Relaxed structures from a DFT study of In on Hf's site near the interface of amorphous HfO2 on amorphous InGaZn4O7

They can include metastable forms and reference structures, such as a clean host or a free molecule. Learned potentials proposed many of the starting structures, and made any amorphous part.

A periodic cell (Ga11Hf39In12O157Zn44, charge -1), relaxed in r2SCAN:
263
Lattice="11 0 0 0 11 0 0 0 26.5684" pbc="T T T"
O 4.397 8.539 0.169
In 2.184 2.584 0.516
O 2.96 6.39 0.587
O 0.165 7.281 0.6
O 6.777 8.955 0.944
O 9.691 9.517 0.888
Zn 7.356 7.055 1.118
Zn 0.186 10.795 1.105
O 6.139 5.515 1.291
Zn 2.721 8.243 1.347
Zn 5.97 1.604 1.445
O 1.39 4.31 1.351
O 1.859 9.902 1.471
O 5.1 10.871 1.599
In 8.001 10.46 1.683
Zn 4.391 6.025 1.94
Zn 10.198 7.891 2.182
Zn 3.28 10.938 2.237
O 5.362 3.176 2.3
O 10.572 1.109 2.4
O 2.629 1.79 2.415
Zn 5.502 9.037 2.539
Zn 6.892 4.297 2.647
O 7.636 1.276 2.651
O 8.475 7.153 2.734
O 8.841 3.97 2.762
O 4.147 7.758 2.87
Ga 9.179 2.212 3.02
Zn 1.466 5.058 3.08
Zn 0.98 1.827 3.549
In 3.767 3.158 3.642
O 3.467 5.334 3.574
O 7.016 9.788 3.607
O 0.158 6.385 3.672
O 10.261 9.078 3.92
In 9.031 5.641 4.102
O 4.005 10.592 4.081
Zn 5.86 0.233 4.294
O 1.714 3.448 4.373
O 7.016 4.884 4.56
Ga 3.585 6.978 4.6
O 2.185 8.328 4.591
Zn 8.263 8.707 4.571
Zn 10.212 10.925 4.622
O 9.884 1.874 4.743
Ga 0.418 7.866 4.757
O 5.079 2.092 4.947
O 1.271 0.272 5.051
Ga 2.727 10.006 5.184
Zn 6.402 3.371 5.503
O 8.268 7.143 5.676
O 5.034 7.369 5.684
Zn 1.055 4.664 5.821
O 10.045 4.959 5.875
O 8.905 10.344 6.043
Zn 6.51 6.143 6.058
Zn 9.57 3.093 6.224
O 2.405 6.067 6.203
O 6.032 10.86 6.328
Ga 1.171 1.367 6.565
O 0.107 7.903 6.571
Zn 4.678 1.301 6.683
Zn 5.378 8.99 6.683
O 7.748 2.429 6.784
Ga 7.723 0.487 6.892
O 0.527 3.031 6.934
O 5.368 4.516 6.884
O 3.306 9.454 6.892
O 2.855 1.11 7.32
In 9.478 6.561 7.326
Zn 10.235 9.567 7.331
Zn 3.71 5.297 7.458
Zn 2.012 7.68 7.516
O 0.075 0.341 7.659
O 7.658 5.5 7.99
O 6.353 8.348 8.305
In 6.585 3.64 8.423
Ga 2.677 10.478 8.436
O 5.217 2.006 8.453
O 7.718 0.261 8.713
Zn 0.684 3.908 8.713
O 10.717 5.585 8.733
O 9.413 8.406 8.727
O 3.488 6.909 8.814
O 1.44 9.128 8.794
O 2.644 4.161 8.88
Zn 3.337 2.361 9.175
Ga 0.248 0.95 9.397
Zn 4.647 8.367 9.406
Zn 5.766 0.539 9.569
In 6.755 6.463 9.59
O 4.203 10.261 9.572
O 2.058 0.807 9.783
O 10.684 2.62 9.788
In 7.716 9.347 9.772
O 5.366 4.9 10.034
In 10.954 8.966 10.289
Zn 8.287 1.344 10.419
O 7.376 3.108 10.406
In 3.316 5.531 10.437
O 10.122 10.915 10.376
Ga 10.299 5.93 10.462
O 6.067 8.008 10.82
O 8.447 6.132 10.875
O 4.087 2.112 11.026
O 0.543 7.139 11.066
O 6.908 10.996 11.066
Zn 5.589 3.361 11.376
In 3.353 0.004 11.512
O 8.952 8.886 11.478
Zn 8.428 4.272 11.621
Zn 10.766 2.627 11.748
O 10.43 4.559 11.709
O 1.607 9.817 11.894
O 2.306 4.621 12.062
O 3.726 6.928 12.056
Zn 2.072 7.975 12.165
Zn 9.433 10.633 12.249
O 9.085 1.601 12.301
Zn 2.745 2.686 12.36
Zn 8.335 7.403 12.539
Ga 5.188 7.963 12.55
O 4.742 9.752 12.559
O 1.036 1.823 12.918
Zn 6.401 10.799 12.932
Zn 0.57 5.455 13.06
O 5.157 4.034 13.176
O 6.575 7.054 13.394
O 3.74 0.935 13.457
O 8.179 4.109 13.541
Zn 3.478 5.116 13.627
Zn 1.06 10.861 13.666
O 6.54 1.63 13.781
O 1.411 7.113 13.76
Ga 8.274 2.28 13.879
O 9.559 6.663 13.882
O 10.222 9.961 13.875
Zn 6.496 5.117 13.967
O 2.957 3.206 14.345
O 7.21 9.616 14.275
Zn 10.762 8.112 14.354
O 10.923 4.258 14.591
Zn 4.088 10.26 14.582
Hf 4.805 2.255 14.682
O 4.543 8.217 14.703
O 2.195 9.704 14.848
Hf 1.135 2.689 14.952
O 9.319 1.532 15.196
Hf 9.273 5.232 15.326
Hf 2.599 7.702 15.413
Hf 8.782 10.339 15.399
O 0.996 0.843 15.537
O 3.129 5.751 15.451
Hf 6.544 7.881 15.516
O 7.275 5.921 15.594
O 4.763 0.708 16.025
O 5.093 3.763 16.085
O 8.479 8.372 16.15
O 8.13 3.749 16.2
O 0.667 7.89 16.155
O 7.537 0.463 16.562
O 10.307 9.975 16.62
O 1.829 3.329 16.737
Hf 1.354 10.278 16.84
O 5.426 6.609 17.011
O 5.894 9.143 16.997
O 9.795 6.02 17.088
Hf 3.401 4.623 17.162
O 2.947 8.791 17.15
Hf 8.704 2.091 17.262
Hf 6.616 4.773 17.405
Hf 10.146 8.022 17.503
Hf 5.842 0.122 17.669
O 10.218 3.495 17.939
O 1.955 0.732 18.018
Hf 4.516 7.969 18.164
O 10.146 1.015 18.273
O 2.986 6.266 18.332
O 7.296 2.988 18.415
Hf 0.902 2.324 18.477
O 4.934 4.354 18.549
O 0.483 9.324 18.605
O 7.728 5.917 18.789
O 7.525 0.441 19.038
O 8.812 8.723 18.982
O 4.74 9.917 18.959
O 2.421 3.786 19.062
Hf 9.652 5.113 19.149
O 5.066 1.528 19.181
O 0.18 6.774 19.252
Hf 9.341 10.706 19.639
O 5.64 7.46 19.825
Hf 1.83 5.641 20.044
Hf 4.173 3.245 20.107
Hf 7.692 7.628 20.266
O 0.665 1.822 20.405
Hf 7.283 2.109 20.411
O 8.753 3.709 20.447
O 0.18 4.413 20.361
Hf 1.119 8.845 20.392
Hf 4.394 0.019 20.558
O 2.434 10.344 20.62
O 2.703 7.534 20.73
O 9.053 1.249 20.932
O 9.037 6.395 21.014
O 10.881 10.351 21.041
O 5.879 3.479 21.135
O 3.379 1.685 21.222
O 3.308 4.814 21.289
O 6.213 0.549 21.424
O 8.357 9.581 21.351
Hf 10.259 2.886 21.535
Hf 4.68 7.402 21.674
O 4.784 9.47 21.844
Hf 1.598 0.776 21.917
O 0.028 8.069 22.089
O 6.751 7.938 22.161
O 1.185 5.894 22.303
O 1.27 2.908 22.594
O 5.628 5.889 22.597
Hf 6.647 10.003 22.655
O 7.63 2.529 22.801
Hf 10.034 6.21 22.754
Hf 9.958 9.883 22.872
O 10.745 0.941 23.014
Hf 6.253 4.052 23.076
O 10.155 4.199 23.138
O 1.607 9.812 23.075
Hf 2.414 4.391 23.183
O 3.666 7.562 23.391
Hf 1.643 7.707 23.446
O 4.227 3.453 23.484
O 7.936 5.286 23.698
O 8.972 7.935 23.657
O 8.279 10.742 23.737
O 2.555 1.046 23.826
Hf 7.04 7.069 24.141
O 5.76 0.467 24.166
O 0.067 6.826 24.548
O 6.085 8.873 24.526
Hf 7.651 1.488 24.595
Hf 4.283 1.749 24.646
In 0.182 2.291 24.577
O 2.392 5.871 24.667
O 10.732 9.712 24.826
Zn 9.021 4.284 24.941
O 6.332 3.091 24.998
Hf 1.88 10.461 25.039
O 1.625 3.613 25.213
O 5.548 6.004 25.237
O 9.259 2.345 25.306
O 2.183 8.49 25.29
Hf 3.897 7.128 25.442
Hf 9.918 8.096 25.746
O 3.735 0.006 25.775
O 8.142 7.175 25.918
Hf 5.552 10.075 26.14
O 0.978 0.983 26.191
O 10.198 4.851 26.215
Hf 0.968 5.528 26.298
O 4.154 2.758 26.382
Zn 5.529 4.303 26.382
O 7.053 0.596 26.498

A periodic cell (Ga11Hf39In12O157Zn44, charge +1), relaxed in HSE06:
263
Lattice="11 0 0 0 11 0 0 0 26.5684" pbc="T T T"
O 4.372 8.636 0.204
O 0.017 7.184 0.546
O 2.966 6.499 0.698
In 1.334 2.391 0.823
O 9.708 9.45 0.845
O 6.815 8.906 0.861
Zn 7.405 7.031 1.077
Zn 0.255 10.613 1.155
O 6.21 5.502 1.288
Zn 5.943 1.763 1.403
O 1.302 4.412 1.426
O 5.2 10.947 1.52
Zn 2.909 8.324 1.609
In 8.006 10.462 1.557
O 1.886 9.864 1.809
Zn 4.478 5.965 1.998
O 10.839 1.43 2.109
Zn 3.358 0.052 2.223
Zn 10.193 7.877 2.201
O 7.815 1.383 2.265
O 2.613 1.838 2.435
O 5.354 3.235 2.46
Zn 5.603 9.066 2.506
O 8.899 4.042 2.721
Zn 6.924 4.305 2.696
Ga 9.303 2.28 2.815
O 8.458 7.181 2.755
O 4.323 7.728 2.93
Zn 1.476 5.094 3.197
O 7.093 9.905 3.548
O 3.461 5.363 3.6
O 0.139 6.451 3.65
Zn 1.012 1.778 3.722
In 3.743 3.162 3.691
O 10.282 9.118 3.92
O 4.033 10.545 4.048
In 9.05 5.655 4.124
Zn 5.831 0.183 4.389
O 1.734 3.477 4.422
Zn 8.26 8.657 4.463
O 9.948 1.828 4.553
O 7.08 4.854 4.603
O 2.224 8.293 4.589
Ga 3.634 6.961 4.655
Zn 10.177 10.893 4.744
Ga 0.436 7.897 4.766
O 5.057 2.059 4.989
O 1.296 0.258 5.106
Ga 2.757 9.979 5.167
Zn 6.389 3.346 5.512
O 8.305 7.149 5.66
O 5.065 7.341 5.744
Zn 1.073 4.647 5.903
O 10.065 4.932 5.861
Zn 9.591 3.036 6.12
Zn 6.549 6.115 6.096
O 8.909 10.355 6.112
O 2.422 6.053 6.244
O 6.037 10.834 6.375
Ga 1.208 1.325 6.648
O 0.113 7.896 6.57
Zn 4.697 1.304 6.739
O 7.787 2.398 6.748
Zn 5.375 8.963 6.755
Ga 7.716 0.482 6.942
O 0.5 2.975 6.931
O 5.376 4.479 6.898
O 3.307 9.462 6.89
In 9.485 6.543 7.323
O 2.88 1.101 7.384
Zn 10.228 9.537 7.372
Zn 3.731 5.282 7.502
Zn 2.018 7.655 7.545
O 0.107 0.295 7.705
O 7.643 5.517 7.985
In 6.594 3.647 8.433
O 6.361 8.337 8.366
O 5.252 2.008 8.49
Ga 2.681 10.448 8.466
Zn 0.659 3.88 8.726
O 10.688 5.559 8.742
O 9.413 8.372 8.749
O 7.717 0.25 8.751
O 1.457 9.093 8.826
O 2.627 4.143 8.898
O 3.495 6.891 8.852
Zn 3.34 2.348 9.2
Ga 0.256 0.916 9.44
Zn 4.646 8.348 9.464
Zn 5.758 0.517 9.596
In 6.752 6.455 9.606
O 4.202 10.242 9.598
O 2.06 0.772 9.813
O 10.706 2.586 9.819
In 7.725 9.337 9.796
O 5.356 4.904 10.027
In 10.947 8.938 10.291
Zn 8.259 1.356 10.434
O 7.371 3.126 10.407
O 10.133 10.868 10.389
In 3.306 5.51 10.45
Ga 10.28 5.925 10.468
O 8.432 6.124 10.882
O 6.066 7.981 10.857
O 4.07 2.097 11.042
O 0.523 7.129 11.077
O 6.913 10.979 11.086
Zn 5.568 3.355 11.358
O 8.936 8.867 11.489
In 3.334 10.995 11.524
Zn 8.423 4.277 11.642
O 10.42 4.566 11.725
Zn 10.768 2.637 11.772
O 1.602 9.825 11.936
O 2.297 4.613 12.074
O 3.704 6.918 12.071
Zn 2.052 7.973 12.174
Zn 9.419 10.624 12.233
O 9.082 1.61 12.292
Zn 2.748 2.687 12.407
Zn 8.288 7.393 12.548
Ga 5.163 7.961 12.551
O 4.705 9.746 12.582
Zn 6.365 10.794 12.933
O 1.02 1.86 12.989
Zn 0.546 5.474 13.082
O 5.141 4.024 13.16
O 6.521 7.049 13.432
O 3.722 0.959 13.452
O 8.174 4.122 13.57
Zn 3.489 5.144 13.593
Zn 1.039 10.889 13.693
O 6.54 1.627 13.775
O 1.373 7.154 13.786
Ga 8.265 2.29 13.852
O 9.532 6.687 13.899
O 10.19 10.001 13.885
Zn 6.48 5.101 13.985
Zn 10.729 8.151 14.337
O 7.152 9.611 14.292
O 2.953 3.224 14.428
Zn 4.054 10.281 14.603
Hf 4.807 2.253 14.664
O 10.924 4.304 14.66
O 4.491 8.243 14.751
O 2.159 9.755 14.907
Hf 1.127 2.72 14.992
O 9.291 1.559 15.189
Hf 9.272 5.293 15.367
O 3.104 5.793 15.402
Hf 2.551 7.749 15.431
Hf 8.726 10.356 15.372
Hf 6.482 7.876 15.526
O 0.964 0.891 15.61
O 7.255 5.93 15.622
O 4.754 0.722 16.021
O 5.12 3.804 16.012
O 8.453 8.384 16.127
O 8.187 3.802 16.249
O 0.616 7.973 16.175
O 7.516 0.496 16.54
O 10.228 10.041 16.632
O 1.804 3.351 16.83
Hf 1.286 10.32 16.88
O 5.357 6.592 17.022
O 5.852 9.124 17.017
Hf 3.379 4.649 17.054
Hf 8.715 2.094 17.217
O 9.794 6.064 17.17
O 2.868 8.806 17.206
Hf 6.57 4.748 17.362
Hf 10.064 8.085 17.466
Hf 5.831 0.086 17.65
O 1.902 0.747 18.099
O 10.221 3.533 18.079
Hf 4.432 7.952 18.19
O 10.127 1.071 18.314
O 7.245 2.905 18.338
O 2.938 6.223 18.255
Hf 0.882 2.351 18.547
O 4.847 4.263 18.465
O 0.275 9.448 18.677
O 7.638 5.845 18.765
O 8.72 8.711 18.937
O 7.49 0.316 18.994
O 4.714 9.91 18.963
O 5.1 1.52 19.218
Hf 9.5 5.101 19.19
O 2.284 3.81 19.263
O 0.329 6.929 19.392
Hf 9.355 10.642 19.565
O 5.619 7.452 19.821
Hf 1.873 5.721 20.04
Hf 4.153 3.264 20.072
Hf 7.17 1.992 20.281
Hf 7.636 7.687 20.264
O 8.596 3.663 20.439
Hf 1.036 8.777 20.383
Hf 4.339 -0.001 20.543
O 2.8 7.643 20.496
O 2.374 10.331 20.528
O 0.563 2.034 20.57
O 10.919 4.689 20.73
O 8.943 1.142 20.866
O 9.004 6.437 20.865
O 3.29 1.678 21.121
O 5.881 3.442 21.1
O 3.619 5.119 21.107
O 10.849 10.378 21.074
O 8.316 9.549 21.336
O 6.16 0.516 21.412
Hf 9.937 2.744 21.633
Hf 4.636 7.451 21.627
Hf 1.555 0.703 21.789
O 4.712 9.481 21.897
O 6.683 7.958 22.139
O 10.861 8.043 22.1
Hf 10.29 5.909 22.344
O 1.419 6.069 22.253
O 7.829 2.544 22.727
O 5.57 5.904 22.683
Hf 6.619 10.029 22.673
O 2.021 3.47 22.942
Hf 6.583 4.147 22.882
O 1.66 9.735 22.94
Hf 9.825 9.959 22.868
O 10.81 1.169 23.008
Hf 3.199 4.929 23.123
O 10.265 4.012 23.259
O 8.177 5.617 23.254
O 3.488 7.274 23.34
Hf 1.438 7.772 23.498
O 8.24 0.029 23.604
O 2.436 1.018 23.692
O 4.746 3.553 23.689
O 8.654 8.456 23.917
O 5.695 0.632 24.122
Hf 7.018 7.136 24.098
In 0.757 2.612 24.304
O 10.884 6.733 24.461
O 5.929 8.9 24.486
Hf 7.356 1.537 24.633
O 10.84 9.563 24.651
Hf 3.993 1.969 24.817
Zn 8.983 4.732 24.87
O 2.43 5.711 24.902
Hf 1.874 10.476 24.931
O 7.36 3.648 24.964
O 5.557 6.152 25.273
O 2.187 8.48 25.276
Hf 3.871 7.224 25.494
Hf 9.811 8.11 25.637
O 3.697 0.065 25.713
O 2.467 2.922 25.699
O 8.251 6.776 25.832
O 10.609 3.02 26.048
O 10.515 4.455 25.992
Hf 5.526 10.159 26.112
O 0.861 0.668 26.154
O 5.419 2.463 26.173
Zn 5.992 4.399 26.227
O 7.32 0.338 26.257
Hf 1.152 5.699 26.505

A periodic cell (Ga11Hf39In12O157Zn44, charge +1), relaxed in HSE06:
263
Lattice="11 0 0 0 11 0 0 0 26.5684" pbc="T T T"
O 4.466 8.684 0.108
O 10.97 7.18 0.639
O 2.972 6.628 0.689
In 1.281 2.686 0.891
O 6.827 9.016 0.896
O 9.665 9.451 1.042
Zn 7.303 7.127 1.148
O 1.965 10.129 1.162
Zn 0.127 10.714 1.155
Zn 5.681 1.897 1.264
O 6.144 5.559 1.274
Zn 2.933 8.504 1.414
O 5.193 0.042 1.49
O 1.49 4.603 1.51
In 7.965 10.592 1.613
O 10.807 1.562 1.936
Zn 4.412 6.037 1.969
Zn 3.336 0.215 2.082
O 7.752 1.485 2.348
Zn 10.13 7.903 2.292
O 2.538 1.949 2.468
O 5.321 3.288 2.513
Zn 5.563 9.23 2.465
O 8.89 4.138 2.684
Zn 6.894 4.36 2.665
Ga 9.262 2.369 2.764
O 8.375 7.234 2.828
O 4.267 7.887 2.823
Zn 1.489 5.258 3.293
O 7.043 9.983 3.587
Zn 0.972 1.893 3.745
In 3.701 3.268 3.725
O 3.474 5.511 3.656
O 0.087 6.527 3.709
O 3.947 10.63 3.934
O 10.284 9.18 3.97
In 8.992 5.698 4.155
Zn 5.755 0.285 4.351
O 9.994 1.893 4.468
O 1.71 3.592 4.452
Ga 3.703 7.184 4.514
Zn 8.182 8.688 4.461
O 7.03 4.891 4.592
O 2.203 8.38 4.596
Zn 10.142 10.954 4.747
Ga 0.418 7.956 4.832
O 4.976 2.121 5.014
O 1.276 0.34 5.097
Ga 2.748 10.085 5.155
Zn 6.335 3.39 5.506
O 8.239 7.198 5.692
O 5.054 7.452 5.694
O 9.985 4.954 5.875
Zn 0.982 4.679 5.966
Zn 9.541 3.055 6.104
Zn 6.487 6.162 6.084
O 8.886 10.445 6.117
O 6.001 10.901 6.343
O 2.249 6.05 6.427
O 0.037 7.937 6.61
Ga 1.179 1.357 6.668
O 7.75 2.44 6.717
Zn 4.647 1.331 6.754
Zn 5.356 9.041 6.77
Ga 7.661 0.536 6.936
O 0.412 2.978 6.942
O 5.345 4.553 6.902
O 3.354 9.634 6.854
In 9.428 6.57 7.34
O 2.839 1.196 7.432
Zn 10.146 9.576 7.373
Zn 3.672 5.291 7.507
O 0.139 0.266 7.723
Zn 1.866 7.535 7.686
O 7.621 5.532 8.012
In 6.562 3.682 8.437
O 6.332 8.365 8.363
O 5.244 2.039 8.488
Ga 2.665 10.461 8.459
O 7.691 0.274 8.741
Zn 0.637 3.897 8.74
O 10.685 5.595 8.735
O 9.377 8.397 8.761
O 2.598 4.141 8.94
O 3.494 6.885 8.901
O 1.487 9.066 8.851
Zn 3.317 2.352 9.212
Ga 0.253 0.919 9.45
Zn 4.622 8.361 9.467
Zn 5.735 0.55 9.605
In 6.731 6.471 9.623
O 4.194 10.258 9.595
O 2.046 0.752 9.839
O 10.694 2.586 9.821
In 7.693 9.356 9.8
O 5.361 4.897 10.049
In 10.933 8.946 10.287
Zn 8.258 1.361 10.417
O 7.367 3.126 10.402
O 10.116 10.87 10.379
In 3.318 5.494 10.478
Ga 10.271 5.934 10.468
O 8.426 6.124 10.882
O 6.056 7.996 10.862
O 4.078 2.083 11.038
O 0.512 7.138 11.07
O 6.9 10.992 11.081
Zn 5.574 3.338 11.368
O 8.921 8.875 11.487
In 3.328 10.978 11.525
Zn 8.428 4.269 11.621
O 10.426 4.559 11.707
Zn 10.774 2.628 11.778
O 1.595 9.808 11.94
O 2.305 4.595 12.1
O 3.707 6.904 12.086
Zn 2.056 7.956 12.155
Zn 9.417 10.625 12.229
O 9.082 1.604 12.276
Zn 2.759 2.663 12.409
Zn 8.289 7.394 12.538
Ga 5.159 7.949 12.563
O 4.699 9.734 12.588
Zn 6.359 10.785 12.924
O 1.024 1.834 12.988
Zn 0.581 5.435 13.06
O 5.145 4.007 13.172
O 3.727 0.946 13.45
O 6.531 7.03 13.418
O 8.187 4.105 13.552
Zn 3.486 5.104 13.646
Zn 1.046 10.869 13.69
O 6.542 1.615 13.773
Ga 8.264 2.274 13.834
O 1.389 7.119 13.767
O 9.539 6.67 13.872
O 10.199 9.984 13.87
Zn 6.491 5.085 13.963
Zn 10.744 8.129 14.286
O 7.14 9.593 14.277
O 2.964 3.199 14.414
O 10.943 4.269 14.634
Zn 4.072 10.266 14.601
Hf 4.813 2.231 14.678
O 4.502 8.201 14.732
O 2.183 9.743 14.904
Hf 1.145 2.694 14.993
O 9.295 1.526 15.157
Hf 9.284 5.258 15.317
Hf 8.718 10.338 15.347
Hf 2.567 7.715 15.405
O 3.089 5.759 15.467
Hf 6.491 7.837 15.509
O 0.959 0.87 15.63
O 7.267 5.892 15.602
O 4.772 0.681 16.014
O 5.114 3.768 16.038
O 0.625 7.983 16.126
O 8.45 8.353 16.085
O 8.212 3.77 16.231
O 7.533 0.47 16.541
O 10.206 10.021 16.618
O 1.855 3.285 16.821
Hf 1.281 10.259 16.852
O 5.391 6.546 17.014
O 5.865 9.084 17.01
Hf 3.399 4.617 17.134
O 9.825 6.026 17.106
Hf 8.762 2.064 17.182
O 2.88 8.72 17.199
Hf 6.607 4.704 17.355
Hf 10.051 8.041 17.395
Hf 5.843 0.046 17.656
O 10.282 3.499 18.041
O 1.929 0.635 18.125
Hf 4.474 7.904 18.172
O 10.154 1.031 18.302
O 7.258 2.816 18.293
O 3.011 6.192 18.366
Hf 0.927 2.271 18.519
O 4.909 4.233 18.496
O 0.297 9.349 18.605
O 7.704 5.797 18.741
O 8.756 8.617 18.909
O 7.491 0.21 18.995
O 4.698 9.857 18.969
O 5.11 1.448 19.198
O 2.347 3.761 19.203
Hf 9.589 5.079 19.156
O 0.35 6.789 19.341
Hf 9.369 10.566 19.53
O 5.64 7.404 19.832
Hf 4.214 3.183 20.077
Hf 1.895 5.597 20.113
Hf 7.218 1.941 20.233
O 8.668 3.599 20.337
Hf 7.679 7.621 20.263
Hf 1.038 8.635 20.298
O 0.643 1.995 20.543
Hf 4.34 10.939 20.563
O 10.968 4.649 20.732
O 2.748 7.485 20.691
O 2.409 10.124 20.712
O 8.983 1.076 20.816
O 9 6.344 20.914
O 10.893 10.261 21.003
O 3.26 1.623 21.076
O 5.949 3.357 21.083
O 3.584 4.89 21.201
O 8.393 9.477 21.286
O 6.153 0.495 21.385
Hf 9.984 2.692 21.568
Hf 4.723 7.401 21.66
Hf 1.542 0.592 21.798
O 4.745 9.413 21.909
O 0.024 7.847 21.99
O 6.763 7.953 22.148
O 1.463 5.795 22.436
Hf 10.277 5.845 22.411
O 5.737 5.867 22.635
O 7.997 2.556 22.679
Hf 6.651 10.041 22.659
Hf 9.904 9.863 22.825
O 10.866 1.129 22.904
Hf 6.669 4.072 22.905
O 10.405 3.939 23.184
Hf 3.237 4.795 23.229
O 1.083 9.692 23.3
O 8.352 5.499 23.44
O 3.576 7.205 23.367
O 2.728 0.56 23.503
Hf 1.542 7.668 23.455
O 8.289 10.93 23.476
O 4.838 3.508 23.597
O 2.35 3.138 23.707
O 8.952 8.264 23.819
Hf 7.162 7.09 24.077
O 5.787 0.696 24.169
In 0.45 2.486 24.474
O 6.158 8.928 24.464
Hf 7.788 1.527 24.626
Hf 4.001 1.875 24.611
O 0.063 6.807 24.594
Zn 9.195 4.133 24.935
O 7.195 3.593 24.95
O 2.613 5.624 25.005
O 10.165 9.985 25.03
Hf 2.054 10.498 25.109
O 5.639 6.183 25.218
O 2.223 8.463 25.228
O 9.518 2.171 25.251
Hf 3.96 7.218 25.497
O 3.874 0.066 25.713
O 0.083 10.854 25.658
O 1.877 1.622 25.818
Hf 9.802 8.085 25.78
O 0.136 4.125 25.916
O 8.196 6.986 25.94
Hf 5.671 10.223 26.019
Zn 5.851 4.417 26.175
O 7.304 0.476 26.32
O 4.798 2.752 26.261
Hf 1.161 5.766 26.445
